Relaxed structures from a DFT study of Al on Zr's site next to N on O's site in ZrO2 (P21/c); on the O site with 3 Zr at a mean 2.09 Å

They can include metastable forms, forms that only their symmetry keeps from distorting, and reference structures, such as a clean host or a free molecule. Many lattices were held, and may come from another functional. Learned potentials proposed many of the starting structures, and made any amorphous part.

A supercell with the defect (1 Al, 1 N, 95 O and 47 Zr atoms, charge +3, net moment 1 μB), relaxed in HSE06:
144
Lattice="-4.2917 -10.4497 -5.2508 4.2917 -10.4497 5.2508 -11.1685 5.2249 5.2802" pbc="T T T"
Zr -3.35 -10.201 -3.707
O -4.943 -9.105 -2.772
O -4.482 -11.781 -2.527
O -4.496 -6.576 -2.512
O -7.728 -9.502 -1.904
O -2.633 -4.293 -1.854
O -2.64 -14.815 -1.812
O -2.616 -9.548 -1.822
Zr -6.056 -10.662 -1.538
Zr -6.088 -5.505 -1.538
Zr -3.828 -13.28 -1.099
Zr -8.971 -8.073 -1.087
Zr -3.815 -8.047 -1.094
O -2.091 -17.493 -0.874
O -2.115 -12.188 -0.807
O -7.266 -12.123 -0.766
O -12.389 -6.975 -0.774
O -7.281 -6.93 -0.752
O -2.105 -6.91 -0.758
O -5.39 -14.413 -0.106
O -0.205 -14.399 -0.126
O -10.527 -9.188 -0.09
O -5.353 -9.179 -0.124
O -0.253 -9.184 -0.105
O -5.418 -3.989 -0.12
O -10.541 -3.949 -0.089
O -0.244 -3.923 -0.132
O -4.911 -11.72 0.117
O -4.93 -6.499 0.126
O -10.078 -6.496 0.151
O -3.033 -3.456 0.71
O -3.068 -13.966 0.801
O -8.17 -8.78 0.77
O -3.013 -8.721 0.812
O -8.198 -3.535 0.799
O -13.328 -3.451 0.868
Zr -1.329 -18.109 1.065
Zr -1.385 -12.867 1.086
Zr -6.478 -12.819 1.116
Zr -11.628 -7.633 1.127
Zr -6.491 -7.617 1.118
Zr -1.356 -7.561 1.103
Zr -6.512 -2.4 1.132
Zr -1.298 -2.388 1.117
Zr -11.612 -2.386 1.153
Zr 0.775 -10.27 1.392
Zr 0.919 -15.459 1.521
Zr -9.383 -10.229 1.544
Zr -4.227 -10.222 1.521
Zr -4.254 -4.976 1.515
Zr 0.919 -5.002 1.53
Zr -4.247 0.202 1.526
Zr -4.263 -15.444 1.568
Zr -9.397 -5.015 1.562
O -2.57 -16.654 1.812
O -2.5 -11.308 1.826
O -12.829 -6.115 1.848
O -2.555 -6.085 1.829
O -2.533 -0.932 1.817
O -7.687 -11.36 1.885
O -7.721 -6.182 1.922
O -7.692 -0.922 1.882
O -0.699 -14.363 2.492
O -5.825 -14.323 2.538
O -10.961 -9.135 2.534
O -5.781 -9.098 2.52
O -5.82 -3.876 2.517
O -0.666 -3.838 2.497
O -5.816 1.326 2.537
O -0.366 -9.114 2.63
O -10.954 -3.89 2.551
O -0.235 -11.81 2.741
O -5.367 -17.024 2.771
O -10.505 -11.809 2.77
O -5.33 -11.779 2.756
O -10.511 -6.588 2.778
O -5.348 -6.546 2.759
O -0.262 -6.518 2.76
O -10.505 -1.353 2.797
O -5.352 -1.335 2.77
O -3.476 -14.784 3.407
N 2.532 -11.192 3.448
O -8.585 -9.494 3.415
O -3.437 -9.522 3.42
O -8.627 -4.305 3.449
O -3.482 -4.274 3.39
O -8.719 -14.858 3.516
O -8.627 0.86 3.461
Zr -12.075 -10.668 3.735
Zr -6.886 -10.651 3.732
Zr -12.095 -5.462 3.72
Zr -1.823 -5.394 3.729
Zr -6.923 -15.9 3.774
Zr -1.787 -10.686 3.762
Zr -6.923 -5.434 3.756
Zr -12.086 -0.204 3.754
Zr -6.919 -0.242 3.775
Zr 0.325 -13.364 4.106
Zr -4.65 -8.035 4.147
Zr -4.683 -13.292 4.171
Zr -9.757 -13.198 4.2
Zr -9.81 -8.069 4.183
Zr -9.826 -2.832 4.188
Zr -4.679 -2.799 4.174
Zr -9.799 2.362 4.174
O 2.059 -12.049 4.3
Zr 0.357 -7.885 4.272
O -2.966 -12.168 4.473
O -8.078 -12.13 4.503
O -2.955 -6.92 4.483
O -8.126 -1.757 4.533
O -8.194 -6.805 4.665
O -11.269 -14.425 5.13
O -1.125 -9.169 5.173
O -6.251 -9.14 5.157
O -6.232 -3.951 5.162
O -10.922 3.992 5.328
O -10.965 -11.722 5.391
O -5.757 -11.701 5.396
O -0.643 -11.739 5.375
O -10.979 -6.499 5.378
O -5.772 -6.5 5.381
O -0.635 -6.505 5.397
O -10.937 -1.267 5.419
O -5.794 -1.281 5.407
O 1.307 -8.868 5.866
O -9.022 -8.756 6.054
O -3.928 -8.729 6.074
O -3.894 -3.496 6.065
O -9.075 1.72 6.081
O -9.054 -3.633 6.178
Zr -7.277 -7.687 6.354
Zr -2.237 -7.638 6.411
Zr -7.348 -2.426 6.408
Zr -5.084 -10.253 6.811
Zr -5.064 -5.004 6.755
O -8.538 -11.331 7.13
O -3.379 -6.099 7.106
O -8.551 -0.909 7.105
O -8.799 -6.334 7.437
O -6.649 -9.115 7.788
O -6.664 -3.947 7.821
O -6.18 -6.545 8
Al -6.895 -5.274 9.127
